Calculated properties

W (Im-3m), free-standing 1.28 nm diameter [110] nanowire, 36 atoms per repeat | RPBE on rescaled r²SCAN geometries (remark: this method missed its lab check on elements' work functions) | workfunction ϕ 4.07 eV
4H-silicon carbide (P63mc), B_Si–F_C, 4H polytype, charge 0, Cs symmetry, local vibrational mode: the highest of 2, mostly of atoms other than the defect's B and F, in a phonon gap | PBEsol at r²SCAN's lattice (remark: its lab check passed, but had no case like this) | harmonic frequency ω 708 cm⁻¹